DFT results

Na2SiO3 (space group Cmc21), on the r2SCAN structure / AFQMC / cohesive energy per atom: 5.13 eV/atom
zincblende GaSb / r²SCAN / cohesive energy per atom: 2.93 eV/atom [measured: cohesive energy = 580 kJ/mol (zinc blende)]
α-GeSe, on the r2SCAN+rVV10 structure / AFQMC / cohesive energy per atom: 3.50 eV/atom [measured: cohesive energy = 642 kJ/mol (heats of formation)]
Pb2V2O5(SeO3)2 (space group P-1) / r²SCAN / cohesive energy per atom: 4.70 eV/atom
full-Heusler Cu$_{2}$MnIn, on the r2SCAN structure / RPA / cohesive energy per atom: 2.92 eV/atom
zincblende AlAs (space group F-43m, cubic) / r²SCAN+rVV10 / cohesive energy per atom: 4.01 eV/atom [measured: cohesive energy = 172.35 kcal/mol (sphalerite, heat of atomization from formation and evaporation heats)]
alpha-KNO$_{3}$ (space group Pnma, orthorhombic) / r²SCAN+rVV10 / cohesive energy per atom: 3.96 eV/atom [measured: cohesive energy = 1804.1 kJ/mol (enthalpy of atomisation at 298 K)]
yellow InCl, on the r2SCAN+rVV10 structure / diffusion Monte Carlo / cohesive energy per atom: 2.85 eV/atom [measured: cohesive energy = 2.95 eV per atom]
β-K$_{3}$AlF$_{6}$ / r²SCAN+rVV10 / cohesive energy per atom: 4.66 eV/atom
C14 Laves phase TiCr$_{2}$ / r²SCAN+rVV10 / cohesive energy per atom: 4.04 eV/atom
BaHgS$_{2}$ (space group Pmc2$_{1}$, orthorhombic) / r²SCAN / cohesive energy per atom: 3.48 eV/atom
SrMg$_{3}$SiN$_{4}$ (space group I4$_{1}$/a, tetragonal) / r²SCAN / cohesive energy per atom: 4.60 eV/atom